| crystal | symmetry | theory | formation energy [eV/atom] |
|---|---|---|---|
| SrLa2In3 | P4/mmm | DFT-r2SCAN | -0.60 |
| tetragonal Ti₂CuGa | No. 123 | DFT-r2SCAN | -0.31 |
| monoclinic Rb₃KIn₂Br₆ | No. 12 | r2SCAN+rVV10 | -1.54 |
| monoclinic AgPdBr₅ | No. 15 | r2SCAN+rVV10 | -0.30 |